Calculated properties

bare (0001) surface of α-Al<sub>2</sub>O<sub>3</sub>, N atom (bonded to H and 2 C, and to Al of the surface) of intact adsorbed HNMe2, coverage 0.73 per nm²; r2SCAN ΔSCF on r2SCAN+rVV10 geometries (remark: not checked against measurements); core-level N 1s binding-energy shift (relative to N bonded to H and 2 C in gaseous HNMe2) 1.47 eV; initial-state part of the N 1s shift (relative to N bonded to H and 2 C in gaseous HNMe2) 2.56 eV; final-state (screening) part of the N 1s shift (relative to N bonded to H and 2 C in gaseous HNMe2) -1.09 eV
CuAu-ordered GaAlAs2 in P-4m2, Si on As's site, an ordered alloy; DD-RSH-CAM (remark: this method missed its lab check); highest stable charge q 0.00 e; lower end of the stable charge-state range -1 e
monoclinic (P21/c) ZrO2 with Y on 12.5% of the cation sites and compensating vacancies on 3.12% of the O sites, with the dopants filling adjacent cation planes in turn, normal to the polar phase's a axis, stress-free, Zr28Y4O62 cell; HSE06 on r2SCAN+rVV10 geometries (remark: not checked against measurements; the polar phase is strongly distorted); energy referenced to the polar Pca21 structure -41.4 meV per formula unit
N-decorated O vacancy near the interface of amorphous HfO<sub>2</sub> on amorphous In<sub>2</sub>O<sub>3</sub>, 0.0 Å into the amorphous HfO2 from interface 1; r2SCAN meta-GGA (remark: one site in one model; a metastable level in HSE06; includes a wider rearrangement of the stack; the same calculation in HSE06 missed its lab check); thermodynamic charge-state transition energy (+3/+2) measured from the valence band top of amorphous In<sub>2</sub>O<sub>3</sub> 0.99 eV; thermodynamic charge-state transition energy (+2/+1) measured from the valence band top of amorphous In<sub>2</sub>O<sub>3</sub> 1.04 eV
bare W(110), reaction Hf(MeCp)2Me(OMe) → Hf(MeCp)2(OMe)* + Me* (Hf(MeCp)2Me(OMe) = methoxo(methyl)bis(methylcyclopentadienyl)hafnium) at a full inhibitor layer of ethanol (bound by EtOH → C2H5O* + ½ H2; 6.7 per nm²), 1.48 nm² cell, gas at 10 Pa; transition-state theory on optB88-vdW//r2SCAN+rVV10 (remark: not checked against measurements; an unconfirmed saddle; the inhibitors move aside, over an unknown barrier; with estimated vibrations); base-10 logarithm of the unimolecular rate constant from the adsorbed state in s⁻¹ at 250 °C -16.1
N dangling bond with three Ga back bonds close to the interface of Al<sub>2</sub>O<sub>3</sub> on (0001) GaN, 1.1 Å into the GaN from interface 2, the N face, (000-1), of GaN against Al2O3, total charge 0, reaction: N-H → bare N + H on a nearby anion; RPBE (remark: one path at one site in one model; the end is hardly a minimum; no saddle lies above both ends; not checked against measurements); reverse activation energy 0.00 eV
Σ75 (7-51)[11-2] symmetric tilt grain boundary in fcc Al; r2SCAN meta-GGA (remark: not checked against measurements); work of separation 1.74 J/m^2
amorphous indium gallium zinc oxide with an atomic ratio of In:Ga:Zn = 1:1:2, Zn atom (neighbours O at 1.92, 2.00 and 2.06 Å; H at 1.65 Å; nearest metal Zn at 2.81 Å; 1.65 Å from the defect) at an O vacancy holding one H (charge +1; as H on metal; the missing O was bonded to 1 In and 2 Zn; nearest metals Zn at 1.8 Å, In at 2.0 Å, Zn at 2.8 Å, Zn at 2.9 Å and Zn at 3.0 Å); r2SCAN ΔSCF (remark: not checked against measurements; a learned potential made the glass; without the cell's charged background, about 0.2 eV higher per unit of positive charge); Zn 2p chemical shift in binding energy, referenced to the average of all Zn sites in the defect-free film 0.40 eV
bare (110) face of molybdenum, reaction [O]* + Mo(CO)6 → [O]Mo(CO)5* + CO at a full inhibitor layer of CF3COOH (bound by CF3COOH → C2OF3* + O* + ½ H2; 3.9 per nm²), less one molecule per cell,, 1.54 nm² cell, gas at 10 Pa; transition-state theory on rev-vdW-DF2//r2SCAN+rVV10 (remark: not checked against measurements; no saddle was found; the products lie above the transition state; with estimated vibrations); log₁₀ of the net reaction rate per surface site (s⁻¹) at 150 °C, side reactions ignored -7.0; log₁₀ of the net reaction rate per surface site (s⁻¹) at 250 °C, side reactions ignored -5.4; log₁₀ of the net reaction rate per surface site (s⁻¹) at 350 °C, side reactions ignored -4.8
product complex of the gas-phase reaction Zr(N(CH3)2)4 + Si(OH)(NH2)3 → Zr(OSi(NH2)3)(N(CH3)2)3 + HN(CH3)2, singlet; second reactant: a molecular model of a silanol on nitride; surface modeled: silicon nitride; r2SCAN-D4//ωB97X-D3(BJ) (remark: not checked against measurements); ΔH(298 K) relative to separated reactants -157.1 kJ mol⁻¹
β-Ga<sub>2</sub>O<sub>3</sub> in C2/m, complex formed by a substitutional Sn impurity at the Ga site and a native O interstitial, in its lowest form at each charge; HSE06 hybrid DFT (remark: not checked against measurements); lowest of the three principal elastic dipole components, charge -1, Fermi level pinned to the VBM (positive = lattice dilation) 3.2 eV; middle eigenvalue of the elastic dipole tensor, charge state -1, E<sub>F</sub> at the valence band maximum (positive for lattice expansion) 20.1 eV; highest elastic dipole principal value for the defect with charge -1, Fermi level at the top of the valence band (expansion positive) 23.4 eV
Si–N scission of a water-solvated silicon nitride cluster (Si(NHSiH<sub>3</sub>)<sub>2</sub>(OH)-NHSiH<sub>3</sub>) by H<sub>3</sub>PO<sub>4</sub> in combination with the H<sub>3</sub>O⁺ cation, 3 further explicit waters, etchant at 1 mol/L, its parts already together, an alternative to the lowest path found, associative path; PBE0-D3(BJ)/SMD//B3LYP-D4 (remark: this method missed its lab check; ωB97M-V's Si-N barriers are far below those from measured etch rates); maximum Gibbs energy rise from the reactants or any minimum to a later transition state at 25 °C 40.5 kJ mol⁻¹